1. NbVFe6 (P-6m2, #187): r2SCAN meta-GGA (remark: doubtful: it relaxed to a cell whose proportions differ from the given one's by over 8%) lowest q = 0 optical phonon frequency ν_opt (minus sign if imaginary) -86.31 cm^-1
2. Mn2Ga2AlIn (Pmm2, #25), ordered Pmm2 structure with 0% unlike-atom pairs: PET-OMat-S (machine-learned potential) cell volume per atom 17.3 A^3/atom
3. FeGaI6 (Cm, #8), external pressure of 2 GPa: mTASK net magnetic moment μ 0.62 μB per atom
4. Ca2RhPt3 (R-3m): r2SCAN meta-GGA lattice parameter along the a axis 5.387 Å, lattice constant c 13.13 Å, density ρ 11.60 g/cc, average nearest-neighbor distance ⟨dNN⟩ 2.836 Å
5. Mg5Zr4 (I4/mmm, #139): WC DOS within ~0.2 eV of EF 0.723 states/eV per atom
6. PbZn2SnS4 (Pmmm): r2SCAN meta-GGA cell volume per atom 21.0 A^3/atom
7. AlB2-type MnB2 (P6/mmm): DFT-LDA DOS within ~0.4 eV of EF 0.296 states/eV per atom, maximum site-projected spin moment 2.169 μ_B [experiment: ordered moment = 2.6 μB (for Mn, 77 K)]
8. BaSrTaNbO6 (F-43m, #216): HSE06 hybrid DFT (remark: doubtful: it includes the strain energy of another functional's geometry) E_form -2.90 eV per atom